Simulation summary

Crystal  Symmetry  Theory  Magnetic moment [Bohr magnetons per atom]
CaSe$_{4}$SnSr$_{2}$  Cm  r2SCAN  0.0
Cd$_{2}$B$_{2}$O$_{5}$ (cadmium pyroborate)  Pc  r2SCAN  0.0
I$_{6}$TeTl$_{2}$  P2$_{1}$/c  r2SCAN  0.0
Pd$_{2}$Sb  Pnma  r2SCAN  0.0